| Crystal | Symmetry | System | Method | Result |
|---|---|---|---|---|
| Ti2Nb2CN3 | No. 47 | ε_[010] = +1%, uniaxial | r2SCAN meta-GGA | electronic density of states near the Fermi level (within about 0.2 eV) 0.387 states/eV per atom |
| GeSnSe4 | - | isolated sheet, +3.2% in-plane biaxial strain | GGA-PBE | hole conductivity effective mass (directional harmonic mean) 0.441 m₀; energy relative to the unstrained structure 19.23 meV atom⁻¹; mean in-plane stress (σ_xx + σ_yy)/2 (negative in compression) 2.221 N/m |